Simulation summary

PBEsol run on Sr3LaY3O9 in R3 finished: electron effective mass = 0.43 m₀